Simulation summary

| Formula | Symmetry | Method | Magnetic moment per atom [μ_B/atom] |
|---|---|---|---|
| monoclinic AlInAg2Te4 | Pc, No. 7 | r²SCAN | 0.00 |